Computed values

Calculations on NaTc3As2 (space group C2/m) with r2SCAN meta-GGA yield a heat of formation of -0.31 eV atom⁻¹.
With Slack's formula on r2SCAN's elastic constants, we obtain for Ti3GeO8 (space group C222) a phonon thermal conductivity at T = 300 K (Slack model) of 5.8 W/(m·K).
With r2SCAN meta-GGA, we obtain for DyAl2Si2 (space group P-3m1) a shear modulus of 47 GPa and a Young's modulus of 119 GPa.
Calculations on the (110) face of Heusler GaZrNi2 (without spin polarization) with DFT (PBEsol) yield a WF of 3.91 eV.